| compound | system | method | remark | ΔE_B(In 1s, initial state) with respect to the pristine-film In average [eV] | initial-state indium 1s core-electron binding energy minus that of the same atom without the defect [eV] |
|---|---|---|---|---|---|
| amorphous form of InGaZnO₄ | In atom (bonded to 5 O; 3.63 Å from the defect) at interstitial H (charge -1; as H on metal; nearest metals Ga at 1.6 Å, In at 2.5 Å, In at 2.8 Å, In at 3.1 Å and Ga at 3.2 Å) | r²SCAN | not checked against measurements; a learned potential made the glass; usually not the lowest form at this charge; without the cell's charged background, about 0.2 eV higher per unit of positive charge; with the core hole its sign may differ | -0.30 | -0.15 |